We ran r2SCAN meta-GGA on Li6 Na1 O6 Sb1 (#166) and found that its hole effective mass in the ab plane is 1.4 mₑ and its c-axis hole effective mass is 4.9 mₑ.

We ran r2SCAN meta-GGA on As2 Mo1 V1 (#26) and found that its elastic tensor component C44 is 137 GPa, its elastic tensor component C55 is 144 GPa and its elastic tensor component C66 is 77.0 GPa.

We ran r2SCAN meta-GGA on Cd2 F8 Sn1 Zn1 (#65) and found that its minimum Zn–F interatomic distance is 2.04 Å, its minimum Cd–F interatomic distance is 2.22 Å and its minimum Sn–F interatomic distance is 2.30 Å.

When C11H21N3 (Cc) is calculated with r²SCAN+rVV10, the effective mass of electrons at an angle of 3° to the crystallographic a axis is 1.1 mₑ, the electron m* (∥ b) is 1.5 mₑ and the electron effective mass at 3° from the normal to the ab plane is 1.7 mₑ.